Simulation summary

At the CCSD(T)//ωB97X-D3(BJ) level, the gas-phase ligand exchange AlF3 + Si(CH3)3(N(CH3)2) → Al(N(CH3)2)F2 + SiF(CH3)3 (remark: not checked against measurements) shows an enthalpy of reaction at 298 K of -13.4 kJ mol⁻¹. At the CCSD(T)//ωB97X-D3(BJ) level, the gas-phase conversion of SiBr2(OH)2 to SiBr(OH)3 via protonolysis by H2O with release of HBr shows an enthalpy of reaction at 298 K of -29.6 kJ mol⁻¹. According to PW6B95-D3(BJ)//ωB97X-D3(BJ), the gas-phase ligand exchange NiH(tmeda)Cl + AlH3 → NiH2(tmeda) + AlH2Cl (tmeda: tetramethylethylenediamine) (remark: not checked against measurements; a ground state's spin is unsure) has an enthalpy of reaction at 298 K of -14.1 kJ mol⁻¹. According to ωB97M-V//ωB97X-D3(BJ), the gas-phase conversion of SiH(OCH3)3 to SiH2(OCH3)2 via protonolysis by H2 with release of CH3OH has an enthalpy of reaction at 298 K of 112.1 kJ mol⁻¹, a reaction free energy ΔG at 100 °C and 1 bar of 97.3 kJ mol⁻¹, a reaction free energy ΔG at 200 °C and 1 bar of 93.0 kJ mol⁻¹, a reaction free energy ΔG at 300 °C and 1 bar of 88.9 kJ mol⁻¹ and a reaction free energy ΔG at 400 °C and 1 bar of 84.9 kJ mol⁻¹. According to CCSD(T)//ωB97X-D3(BJ), the gas-phase conversion of Al(C2H5)3 to Al(CH3CH2O)(C2H5)2 via protonolysis by CH3CH2OH with release of C2H6 has an enthalpy of reaction at 298 K of -155.7 kJ mol⁻¹. According to r2SCAN-D4//ωB97X-D3(BJ), the gas-phase conversion of Ga(CH3)3 to Ga(CH3)2(PH2) via protonolysis by PH3 with release of CH4 has an enthalpy of reaction at 298 K of -66.6 kJ mol⁻¹. At the PW6B95-D3(BJ)//ωB97X-D3(BJ) level, the gas-phase conversion of RhClF2 to RhF3 via protonolysis by HF with release of HCl (remark: the same calculation in ωB97M-V missed its lab check on transition metals' reaction enthalpies) shows an enthalpy of reaction at 298 K of 88.4 kJ mol⁻¹. At the CCSD(T)//ωB97X-D3(BJ) level, the gas-phase ligand-exchange reaction NbHCl4 + BH3 → NbH2Cl3 + BH2Cl (remark: not checked against measurements) shows an enthalpy of reaction at 298 K of 31.1 kJ mol⁻¹. According to PBE0-D3(BJ)//ωB97X-D3(BJ), the gas-phase oxidative addition Rh(EtCp)(CO) + SiH2Cl2 → RhH(SiHCl2)(EtCp)(CO) (remark: the same calculation in ωB97M-V missed its lab check on transition metals' reaction enthalpies) has an enthalpy of reaction at 298 K of -237.6 kJ mol⁻¹. At the r2SCAN-D4//ωB97X-D3(BJ) level, the gas-phase conversion of TaClF4 to TaCl2F3 via protonolysis by HCl with release of HF (remark: the same calculation in ωB97M-V missed its lab check on transition metals' reaction enthalpies) shows an enthalpy of reaction at 298 K of 33.8 kJ mol⁻¹. According to PW6B95-D3(BJ)//ωB97X-D3(BJ), the protonolysis reaction RhCl3 + CH3C(O)OH → Rh(CH3C(O)O)Cl2 + HCl in the gas phase (remark: the same calculation in ωB97M-V missed its lab check on transition metals' reaction enthalpies; a ground state's spin is unsure) has an enthalpy of reaction at 298 K of -29.3 kJ mol⁻¹. At the r2SCAN-D4//ωB97X-D3(BJ) level, the gas-phase conversion of W(CH3)5F to W(CH3)4F2 via protonolysis by HF with release of CH4 (remark: the same calculation in ωB97M-V missed its lab check on transition metals' reaction enthalpies) shows an enthalpy of reaction at 298 K of -168.5 kJ mol⁻¹. At the CCSD(T)//ωB97X-D3(BJ) level, the gas-phase ligand-exchange reaction VCl4 + BH3 → VHCl3 + BH2Cl (remark: not checked against measurements) shows an enthalpy of reaction at 298 K of 33.8 kJ mol⁻¹. At the PW6B95-D3(BJ)//ωB97X-D3(BJ) level, the gas-phase ligand exchange Co(Me-amd)2 + BH3 → CoH(Me-amd) + BH2N(C(CH3)(NCH3))(CH3) (Me-amd: N,N'-dimethylacetamidinate) (remark: not checked against measurements) shows an enthalpy of reaction at 298 K of -15.2 kJ mol⁻¹. According to r2SCAN-D4//ωB97X-D3(BJ), the gas-phase protolysis CuI + (CH3)2NNH2 → Cu(CH3N(CH3)NH) + HI (remark: the same calculation in ωB97M-V missed its lab check on transition metals' reaction enthalpies) has an enthalpy of reaction at 298 K of 122.2 kJ mol⁻¹. At the r2SCAN-D4//ωB97X-D3(BJ) level, the gas-phase oxidative addition Mo(CO)5 + H2S → MoH(SH)(CO)5 (remark: the same calculation in ωB97M-V missed its lab check on transition metals' reaction enthalpies; the path may end in a higher isomer of the product) shows an enthalpy of reaction at 298 K of -33.1 kJ mol⁻¹. At the PW6B95-D3(BJ)//ωB97X-D3(BJ) level, the gas-phase reaction RhCp(CO)2 + HBr = RhBr(CO)2 + CpH (remark: the same calculation in ωB97M-V missed its lab check on transition metals' reaction enthalpies) shows an enthalpy of reaction at 298 K of 81.0 kJ mol⁻¹. According to PBE0-D3(BJ)//ωB97X-D3(BJ), the gas-phase protolysis Co(acac)2 + H2O2 → Co(acac)(OOH) + Hacac (Hacac: acetylacetone (enol), acac: acetylacetonate) (remark: the same calculation in ωB97M-V missed its lab check on transition metals' reaction enthalpies) has an enthalpy of reaction at 298 K of 100.2 kJ mol⁻¹. According to PBE0-D3(BJ)//ωB97X-D3(BJ), the gas-phase protolysis TaH3Cp2 + HCOOH → TaH3(HCOO)Cp + CpH (remark: the same calculation in ωB97M-V missed its lab check on transition metals' reaction enthalpies) has an enthalpy of reaction at 298 K of 90.0 kJ mol⁻¹. According to PBE0-D3(BJ)//ωB97X-D3(BJ), the gas-phase ligand exchange BCl(CH3)2 + Al(CH3)3 → B(CH3)3 + Al(CH3)2Cl (remark: not checked against measurements) has an enthalpy of reaction at 298 K of -75.5 kJ mol⁻¹. At the CCSD(T)//ωB97X-D3(BJ) level, the gas-phase protolysis SnCl4 + (CH3)3CNH2 → Sn((CH3)3CNH)Cl3 + HCl shows an enthalpy of reaction at 298 K of 46.8 kJ mol⁻¹. According to CCSD(T)//ωB97X-D3(BJ), the gas-phase ligand-exchange reaction WH2F4 + SiH4 → WH3F3 + SiH3F (remark: not checked against measurements) has an enthalpy of reaction at 298 K of -49.1 kJ mol⁻¹. According to ωB97M-V//ωB97X-D3(BJ), the gas-phase conversion of PtH2F4 to PtH3F3 via protonolysis by H2 with release of HF (remark: this method missed its lab check on transition metals' reaction enthalpies; a species has a lower, rearranged form; strong spin-orbit coupling is left out) has an enthalpy of reaction at 298 K of 247.4 kJ mol⁻¹, a reaction free energy ΔG at 100 °C and 1 bar of 234.4 kJ mol⁻¹, a reaction free energy ΔG at 200 °C and 1 bar of 231.2 kJ mol⁻¹, a reaction free energy ΔG at 300 °C and 1 bar of 228.1 kJ mol⁻¹ and a reaction free energy ΔG at 400 °C and 1 bar of 225.1 kJ mol⁻¹. At the ωB97M-V//ωB97X-D3(BJ) level, the gas-phase ligand exchange SiH2(OCH3)2 + BH3 → SiH3OCH3 + BH2OCH3 (remark: not checked against measurements) shows an enthalpy of reaction at 298 K of -41.6 kJ mol⁻¹, a reaction free energy ΔG at 100 °C and 1 bar of -48.5 kJ mol⁻¹, a reaction free energy ΔG at 200 °C and 1 bar of -50.9 kJ mol⁻¹, a reaction free energy ΔG at 300 °C and 1 bar of -53.4 kJ mol⁻¹ and a reaction free energy ΔG at 400 °C and 1 bar of -55.9 kJ mol⁻¹. At the r2SCAN-D4//ωB97X-D3(BJ) level, the gas-phase ligand exchange TaH2Br3 + BH3 → TaH3Br2 + BH2Br (remark: not checked against measurements) shows an enthalpy of reaction at 298 K of 71.0 kJ mol⁻¹. According to PW6B95-D3(BJ)//ωB97X-D3(BJ), gas-phase abstraction from SiH3N(CH3)2 by atomic bromine to form SiH3N(CH2)(CH3) and HBr has an enthalpy of reaction at 298 K of 14.8 kJ mol⁻¹. At the PW6B95-D3(BJ)//ωB97X-D3(BJ) level, the gas-phase conversion of GeHI3 to GeI4 via protonolysis by HI with release of H2 shows an enthalpy of reaction at 298 K of -68.5 kJ mol⁻¹. According to r2SCAN-D4//ωB97X-D3(BJ), the gas-phase ligand-exchange reaction NbHF4 + BH3 → NbH2F3 + BH2F (remark: not checked against measurements) has an enthalpy of reaction at 298 K of 32.0 kJ mol⁻¹. According to CCSD(T)//ωB97X-D3(BJ), the gas-phase ligand-exchange reaction Hf(CH3)Cl3 + Al(CH3)3 → Hf(CH3)2Cl2 + Al(CH3)2Cl (remark: not checked against measurements) has an enthalpy of reaction at 298 K of 24.9 kJ mol⁻¹. According to ωB97M-V//ωB97X-D3(BJ), the gas-phase protolysis Ru(CH2CHCH2)2(cod) + HCl → Ru(CH2CHCH2)(cod)Cl + CH3CHCH2 (cod: 1,5-cyclooctadiene) (remark: this method missed its lab check on transition metals' reaction enthalpies) has an enthalpy of reaction at 298 K of -7.5 kJ mol⁻¹, a reaction free energy ΔG at 100 °C and 1 bar of -34.1 kJ mol⁻¹, a reaction free energy ΔG at 200 °C and 1 bar of -40.6 kJ mol⁻¹, a reaction free energy ΔG at 300 °C and 1 bar of -46.9 kJ mol⁻¹ and a reaction free energy ΔG at 400 °C and 1 bar of -53.0 kJ mol⁻¹. At the r2SCAN-D4//ωB97X-D3(BJ) level, the gas-phase conversion of Pt(OH)Cl(CO)2 to Pt(OH)2(CO)2 via protonolysis by H2O with release of HCl (remark: the same calculation in ωB97M-V missed its lab check on transition metals' reaction enthalpies) shows an enthalpy of reaction at 298 K of 76.3 kJ mol⁻¹. According to CCSD(T)//ωB97X-D3(BJ), the gas-phase protolysis TiBr4 + CH3CH2OH → Ti(CH3CH2O)Br3 + HBr (remark: the same calculation in ωB97M-V missed its lab check on transition metals' reaction enthalpies) has an enthalpy of reaction at 298 K of -21.5 kJ mol⁻¹.